When the B-Be pair (BAl–BeAl) in wurtzite AlN [P63mc] (q = -1, point group C1) is calculated with RPBE at r²SCAN's lattice, the mean distance from B to 2 N neighbours (for the defect's B) is 1.645 Å and the mean distance from Be to 2 N neighbours (for the defect's Be) is 1.792 Å.